Calculated properties

Formula; Case; Theory; Remark; Result
polar orthorhombic (Pca2_1) ZrO2, Al on 12.5% of cation sites, Ge on 6.25% of cation sites, compensating O vacancies on 3.12% of O sites; unstressed, disorder represented by a single Zr26Al4Ge2O62 quasirandom cell; r2SCAN+rVV10; "not checked against measurements; the polar phase is strongly distorted"; theoretical band gap (counting any defect levels) 4.15 eV
180° DW on (010) in o-ZrO2 (Pca21); with the tetragonal pattern reversed and the polar layers shifted by half a cell, at +1% biaxial strain across the polar axis; HSE06 on r2SCAN+rVV10 geometries; not checked against measurements; "theoretical band gap (of a single domain, on the supercell's k-mesh) 5.52 eV; theoretical band gap (with the walls, on the supercell's k-mesh) 5.33 eV; valence band maximum relative to that of a single domain 0.07 eV; CBM relative to the single-domain CBM -0.12 eV"
Ga-doped zinc-blende Al0.83Sc0.17N (33.3% of cations replaced); unstressed, disorder represented by a single Al24Ga16Sc8N48 quasirandom cell; r²SCAN; the same calculation in HSE06 missed its lab check; theoretical band gap (counting any defect levels) 3.62 eV
layered hexagonal (held flat) AlN with Mg on 12.5% of the cation sites and Si on 12.5% of the cation sites; stress-free, one quasi-random Al36Mg6Si6N48 cell; HSE06 on r2SCAN+rVV10 geometries; this method missed its lab check; theoretical band gap (counting any defect levels) 4.33 eV
polar orthorhombic (Pca21) HfO2 with Mg on 3.12% of the cation sites and compensating vacancies on 1.56% of the O sites; uniform cation-plane-crossing switching path through Pbcm (oxygen crosses), (111) film, ε_biax = -3%, one quasirandom Hf31MgO63 cell; HSE06 on r2SCAN+rVV10 geometries; -; theoretical band gap (at the transition state) 5.19 eV
zinc blende ZnO with uncompensated vacancies on 2.08% of the O sites; Zn48O47 supercell, zero stress; HSE06 on r2SCAN+rVV10 geometries; this method missed its lab check; theoretical band gap (counting any defect levels) 2.41 eV
AlN (wurtzite), Zr content 6.25% of cation sites, compensating cation vacancies 2.08% of cation sites; unstressed, disorder represented by a single Al44Zr3N48 quasirandom cell; HSE06 on r2SCAN+rVV10 geometries; this method missed its lab check; theoretical band gap (counting any defect levels) 3.71 eV
polar orthorhombic (Pca2_1) Hf0.5Zr0.5O2, La on 6.25% of cation sites, Ti on 3.12% of cation sites, compensating O vacancies on 1.56% of O sites; zero stress, single Zr15Hf14La2TiO63 SQS, lowest-energy unconstrained switching path found, 32 f.u. reversed; HSE06 on r2SCAN+rVV10 geometries; -; theoretical band gap (at the transition state) 4.71 eV
wurtzite GaN alloyed with Lu at 16.7% of the cation sites; (0001) film, biaxial strain ε = 0%, one quasi-random cation arrangement in a Ga40Lu8N48 cell; HSE06 on r2SCAN+rVV10 geometries; this method missed its lab check; theoretical band gap (counting any defect levels) 3.26 eV
polar Pca2₁ phase of ZrO2 with 6.25 cat.% Si; (111) film, biaxial strain ε = -2%, one quasi-random cation arrangement in a Zr30Si2O64 cell; r²SCAN; "not checked against measurements; the polar phase is strongly distorted"; theoretical band gap (counting any defect levels) 4.38 eV
polar orthorhombic (Pca2_1) HfO2, Y on 6.25% of cation sites, Si on 3.12% of cation sites, compensating O vacancies on 1.56% of O sites; zero stress, one Hf29Y2SiO63 SQS supercell, coherent switching, oxygen moving across the cation planes, Pbcm pathway; HSE06 on r2SCAN+rVV10 geometries; -; theoretical band gap (at the transition state) 5.33 eV
bilayer of WSSe (Se-W-S from the bottom) on MoSSe (S-Mo-Se from the bottom) in AbA BaB stacking; site order bottom to top, uppercase = anion, coherently strained layers; rev-vdW-DF2 with spin-orbit coupling; not checked against measurements; theoretical band gap 1.11 eV
5-layer stack of BN in Ab Ba Ac Cb Bc stacking; anion positions in capital letters, lowest atomic plane first; HSE06 on r2SCAN+rVV10 geometries; not checked against measurements; theoretical band gap 5.40 eV
polar orthorhombic (Pca21) Hf0.5Zr0.5O2 with Al on 6.25% of the cation sites and compensating vacancies on 1.56% of the O sites; (001) film, biaxial strain ε = -1%, one quasi-random cation arrangement in a Hf15Zr15Al2O63 cell; r2SCAN+rVV10; not checked against measurements; theoretical band gap (counting any defect levels) 4.10 eV
bilayer of α-In2Se3-type In2S3 (fourfold side down) in AbBcA BaAcB stacking; anion positions in capital letters, lowest atomic plane first; optB86b-vdW; "not checked against measurements; rough, as the gap is nearly or fully closed; a layer's own planes slip at some shifts, so it may keep its form only by symmetry"; theoretical band gap 0.01 eV
polar orthorhombic (Pca21) ZrO2 with Lu on 3.12% of the cation sites and Nb on 3.12% of the cation sites; stress-free, one quasi-random Zr30LuNbO64 cell, uniform polarization reversal with oxygen crossing the cation planes, through Pbcm; HSE06 on r2SCAN+rVV10 geometries; -; theoretical band gap (at the transition state) 4.80 eV
α-PbO2-type TiO2 with 4 Zr for Ti in 8 formula units; one quasi-random cell, stress-free, space group P1; HSE06 on r2SCAN+rVV10 geometries; "not checked against measurements; the α-PbO2-type cell is partly reconstructed; the α-PbO2-type cell's phonons weren't tested"; theoretical band gap 4.70 eV
Mg/Hf co-substituted wurtzite GaN with cation-site fractions of 12.5% Mg and 12.5% Hf; zero stress, single Ga36Mg6Hf6N48 SQS, lowest-energy unconstrained switching path found, 48 f.u. reversed; HSE06 on r2SCAN+rVV10 geometries; -; theoretical band gap (at the transition state) 2.71 eV
wurtzite-structure AlN with an overall cation-site In fraction of 8.33% and the dopants filling adjacent cation layers along c in turn; no applied stress, Al44In4N48 supercell, polarity inversion in 48 f.u. via the lowest-energy unconstrained route found; HSE06 on r2SCAN+rVV10 geometries; -; theoretical band gap (at the transition state) 4.32 eV
Hf0.5Zr0.5O2 with the monoclinic P21/c structure, Gd acceptors on 6.25% of the cation sublattice, O-site vacancies (1.56%) providing charge compensation; film constrained in plane to the (001) net of the polar phase, biaxially strained by +1%, own lowest-energy orientation, alloy modeled by one Hf15Zr15Gd2O63 SQS; LDA; "not checked against measurements; 4f levels left out"; theoretical band gap (counting any defect levels) 3.74 eV
tetragonal polymorph of ZrO2 (P42/nmc) with 6.25% of its cation sites taken by Al and 6.25% by V; unstressed, disorder represented by a single Zr28Al2V2O64 quasirandom cell; GGA-PBEsol; "not checked against measurements; the tetragonal cell is distorted, and is tetragonal only on average"; theoretical band gap (counting any defect levels) 2.54 eV
anatase TiO2 with 1 Er for Ti and 1 Ta for Ti in 8 formula units; lowest arrangement found, stress-free, space group P1; HSE06 on r2SCAN+rVV10 geometries; "not checked against measurements; 4f levels left out"; theoretical band gap 3.64 eV
tetragonal (P42/nmc) HfO2:Al with Al at a cation-site fraction of 6.25% and compensating V_O at an O-site fraction of 1.56%; film constrained in plane to the (111) net of the polar phase, biaxially strained by +1%, own lowest-energy orientation, alloy modeled by one Hf30Al2O63 SQS; HSE06 on r2SCAN+rVV10 geometries; "not checked against measurements; the tetragonal cell is distorted, and is tetragonal only on average"; theoretical band gap (counting any defect levels) 5.94 eV
polar orthorhombic (Pca21) ZrO2 with Ba on 3.12% of the cation sites and compensating vacancies on 1.56% of the O sites; (001) film at +1% biaxial strain, one quasi-random Zr31BaO63 cell, uniform polarization reversal through the tetragonal structure; HSE06 on r2SCAN+rVV10 geometries; the tetragonal structure is no minimum here, so the path may pass by others; theoretical band gap (at the transition state) 5.31 eV